| Compound | Case | Functional | Remark | Result |
|---|---|---|---|---|
| (2×1)-reconstructed Si0.5Ge0.5(100) with each dimer atom capped by one Cl | reaction PCl3 → PCl2* + Cl* (opening one of the surface's Si-Ge bonds), 1.22 nm² cell | r2SCAN+rVV10 | not checked against measurements; one random arrangement of the alloy | reaction energy (from the separated reactants to the adsorbed products) 0.69 eV |
| amorphous SiOCN containing 11 atomic percent hydrogen (modeled as Si40O40N18C10H14) | reaction Si-N + H2 → Si-H + H-N of one molecule with one Si-N bond, at one 1.75 Å bond picked for a low product, with the attacked Si bonded to 2 O and 2 N, and the leaving N to 3 Si at angles of 125° and 126° to the bond | rev-vdW-DF2 on r2SCAN+rVV10 geometries | the same calculation in r2SCAN+rVV10 missed its lab check on reaction energies; the glass is a bond-switching model | reaction energy (from the free gas and the empty glass, negative if favourable) -0.13 eV |
| clean Pt(111) surface | reaction Hf(NMe2)4 → C8H23HfN4* + H* (by C-H scission; Hf(NMe2)4 = tetrakis(dimethylamido)hafnium) at a full inhibitor layer of butanethiol (bound by BuSH → C4H9S* + ½ H2; 5.4 per nm²), less one molecule per cell,, 1.67 nm² cell | r2SCAN+rVV10 | not checked against measurements; a product has no bond to the surface, and might desorb | reaction energy (from the separated reactants to the adsorbed products) 0.46 eV |
| surface reaction CH3CH2CH2_ads → CH3CHCH2_ads + H_ads on IrAl(110), Al/Ir termination | - | optB88-vdW//rev-vdW-DF2 | not checked against measurements | reaction energy (each species adsorbed separately) -0.50 eV |
| amorphous HfO2 with 6.7 OH per nm² | reaction O-H* + Hf(NMe2)4 → O-Hf(NMe2)3* + HNMe2 (Hf(NMe2)4 = tetrakis(dimethylamido)hafnium) at a full inhibitor layer of benzenethiol (bound by PhSH + OH* → C6H5S* + H2O; 4.2 per nm²), less one molecule per cell,, 1.19 nm² cell | r2SCAN+rVV10 | not checked against measurements; a surface atom is drawn up, over an unknown barrier; one patch of a glass that a learned potential made; the separated products may be too high | reaction energy (from the separated reactants to the separated products) 0.19 eV |
| Si(111) terminated with one H per outermost Si atom | etch step (*Si)SiH2F → *SiH + SiHF(g) (SiHF leaving), 1.15 nm² cell | HSE06-D3(BJ)//r2SCAN+rVV10 | r2SCAN+rVV10 missed its lab check on desorption | reaction energy (to the separated products) 2.59 eV |
| the reaction Mo(CH2CHCH2)Cp(CO)2* → MoCp(CO)2* + CH2CHCH2* on Mo(111) | - | r2SCAN+rVV10//rev-vdW-DF2 | this method puts whole depositions too far uphill | reaction energy (each species adsorbed separately) -1.67 eV |
| N(CH3)2* → CH3NCH2* + H* on the Mo/N-terminated β-Mo2N(001) surface | - | optB88-vdW//rev-vdW-DF2 | not checked against measurements | reaction energy (each species adsorbed separately) -0.51 eV |
| amorphous Si3N4 with 4.3 F and 4.3 NH per nm² | reaction HfCp(NMe2)3 → Hf(C5H5)(NMe2)2* + NMe2* (opening one of the surface's Si-N bonds; HfCp(NMe2)3 = (cyclopentadienyl)tris(dimethylamido)hafnium), 1.16 nm² cell | optB88-vdW//r2SCAN+rVV10 | not checked against measurements; its edge-sharing tetrahedra may be unusually reactive; one patch of a glass that a learned potential made; the slab has a lower form | reaction energy (from the separated reactants to the adsorbed products) -1.33 eV |
| CH3CH2CH2CH3(ads) → CH3CH2CH2CH2(ads) + H(ads) on NiSi(010) (Ni/Si termination, b < a < c) | - | r2SCAN+rVV10//rev-vdW-DF2 | not checked against measurements | reaction energy (each species adsorbed separately) -0.85 eV |
| the reaction CH3OH* → CH3O* + H* on Rh(111) precovered with 3.0 CH2CHCH2 per nm² | 1.01 nm² cell | r2SCAN+rVV10//rev-vdW-DF2 | not checked against measurements; the slab's lower magnetic state isn't used | reaction energy (each species adsorbed separately) -0.36 eV |
| reaction Al(N(CH3)2)2* + TiCpCl3* → Al(N(CH3)2)2Cl* + TiCpCl2* on Al-terminated Al3Ti(110) | - | rev-vdW-DF2 | this method puts whole depositions too far uphill | reaction energy (each species adsorbed separately) -1.19 eV |
| O2(a) → 2 O(a) step on a RuAl(100) slab with Al termination | - | optB88-vdW//rev-vdW-DF2 | not checked against measurements | reaction energy (each species adsorbed separately) -3.77 eV |
| the reaction AlH3(N(CH3)3)* → AlH2(N(CH3)3)* + H* on Al-terminated Al3Ta(110) | - | rev-vdW-DF2 | this method puts whole depositions too far uphill | reaction energy (each species adsorbed separately) 0.34 eV |
| clean Ru(0001) surface | reaction [C4H9S]* + CoCp(CO)2 → C5H5* + [C4H9S]Co(CO)2 (CoCp(CO)2 = dicarbonyl(cyclopentadienyl)cobalt) at a full inhibitor layer of butanethiol (bound by BuSH → C4H9S* + ½ H2; 5.7 per nm²), 1.57 nm² cell | r2SCAN+rVV10 | not checked against measurements; other bonds change too | reaction energy (from the separated reactants to the separated products) 2.57 eV |
| decomposition of Al(CH3CH(CH2)CH3)2* to Al(CH3CH(CH2)CH3)* and CH3CH(CH2)CH3* on the Al/Co-terminated (110) surface of CoAl | - | rev-vdW-DF2 | this method puts whole depositions too far uphill | reaction energy (each species adsorbed separately) -0.32 eV |
| reaction W((CH3)3CN)2(N(CH3)2)2* + H* → W((CH3)3CN)2(N(CH3)2)* + HN(CH3)2* on Si-terminated tetragonal WSi2(112) | - | optB88-vdW//rev-vdW-DF2 | this method puts whole depositions too far uphill | reaction energy (each species adsorbed separately) -0.86 eV |
| W–CH3 bond cleavage in adsorbed W(CH3), giving W* + CH3*, on W(110) | - | rev-vdW-DF2 | this method puts whole depositions too far uphill | reaction energy (each species adsorbed separately) -0.37 eV |
| Al(CH3)2Cl2* → Al(CH3)Cl2* + CH3* reaction on aluminum-terminated γ-TiAl(110) | - | rev-vdW-DF2 | this method puts whole depositions too far uphill | reaction energy (each species adsorbed separately) -0.20 eV |
| amorphous GeO2 | reaction Ge-O + H2 → Ge-H + H-O of one molecule with one Ge-O bond, at one 1.77 Å bond picked for a low transition state, with the attacked Ge bonded to 4 O, and the leaving O to 2 Ge at an angle of 116° to the bond | rev-vdW-DF2 on r2SCAN+rVV10 geometries | the same calculation in r2SCAN+rVV10 missed its lab check on reaction energies; a learned potential made the glass; reducing the cations instead may be far more favourable | reaction energy (from the free gas and the empty glass, negative if favourable) -0.25 eV |
| C2H4* → CH2CH* + H* on Ru/Si-terminated RuSi(110) with the CsCl structure | - | RPBE//rev-vdW-DF2 | not checked against measurements | reaction energy (each species adsorbed separately) 0.57 eV |
| clean Cu(111) surface | reaction RuO4 → RuO4* (between the inhibitors) at a full inhibitor layer of butanoic acid (bound by nPrCOOH → C4H7O2* + ½ H2; 6.1 per nm²), less one molecule per cell,, 1.48 nm² cell | optB88-vdW//r2SCAN+rVV10 | not checked against measurements; the inhibitors move aside, over an unknown barrier | reaction energy (from the separated reactants to the adsorbed products) -2.24 eV |
| otherwise clean Si0.75Ge0.25(001)(2×1) of an unrelaxed epilayer lattice-locked to silicon, −1.0% biaxial strain | reaction H* + H* → H2(g) (recombinative desorption) at neighbouring atoms of two dimers in one row (Si-H and Ge-H), 2.36 nm² cell | HSE06-D3(BJ)//r2SCAN+rVV10 | not checked against measurements; one random arrangement of the alloy | reaction energy (to the separated products) 1.24 eV; reaction energy (to the adsorbed products, before desorption) 1.14 eV; desorption energy of the gaseous product 0.10 eV |
| 2×1 reconstruction of the clean Ge(001) surface | reaction N (adatom) + Ge (top layer) → N (top layer) + Ge (adatom) (an adatom's exchange into the top layer), 2.56 nm² cell | r2SCAN+rVV10 | not checked against measurements; its electronic state is in doubt | reaction energy (to the product, at the best site found) -0.06 eV |
| CHCCHCHC* → CHCCH* + CHC* on the N-terminated ε-TaN(10-11) surface | - | r2SCAN+rVV10//rev-vdW-DF2 | not checked against measurements | reaction energy (each species adsorbed separately) -0.35 eV |
| reaction Mo((CH3)3CN)(N(CH3)2)2* → Mo(N(CH3)2)2* + (CH3)3CN* on Si-terminated tetragonal MoSi2(112) | - | RPBE//rev-vdW-DF2 | this method puts whole depositions too far uphill | reaction energy (each species adsorbed separately) -0.63 eV |
| reaction CuCl* → Cu* + Cl* on Al-terminated θ-CuAl2(001) precovered with 15.7 Al per nm² | 1.46 nm² cell | rev-vdW-DF2 | this method puts whole depositions too far uphill; the surface itself rearranges; an adsorbed state may be short-lived; it may split as it lands | reaction energy (each species adsorbed separately) -0.43 eV |
| amorphous MoO3 with 4.1 OH per nm² (a model of molybdenum's native oxide) | reaction O-H* + MoO2Cl2 → O-MoO2Cl* + HCl at a full inhibitor layer of (dimethylamino)trimethylsilane (bound by SiMe3(NMe2) + H* → SiC3H9* + C2H7N; 2.7 per nm²), less one molecule per cell,, 1.46 nm² cell | optB88-vdW//r2SCAN+rVV10 | not checked against measurements; a structure isn't fully relaxed; one patch of a glass that a learned potential made | reaction energy (from the separated reactants to the separated products) 0.05 eV |
| reaction Rh(PF3)* → Rh* + PF3* on Si-terminated MnP-type RhSi(011) (axes b < a < c) | - | RPBE//rev-vdW-DF2 | this method puts whole depositions too far uphill | reaction energy (each species adsorbed separately) 0.75 eV |
| SiHCH3(ads) → CH3(ads) + SiH(ads) on IrSi(011) with Si termination, axes b < a < c | - | RPBE//rev-vdW-DF2 | not checked against measurements | reaction energy (each species adsorbed separately) -0.10 eV |
| splitting of CH3CH(CH3)NCH(O)CHNCH(CH3)CH3* into co-products CH3CH(CH3)NCHCHO* and CH3CH(CH3)N* on the (111) face of nickel | - | r2SCAN+rVV10//rev-vdW-DF2 | not checked against measurements | reaction energy (each species adsorbed separately) -0.97 eV |
| CH3CH2CHC* dissociation to CH3CHCHC* + H* at the (0001) surface of cobalt | - | r2SCAN+rVV10//rev-vdW-DF2 | not checked against measurements | reaction energy (each species adsorbed separately) -0.10 eV |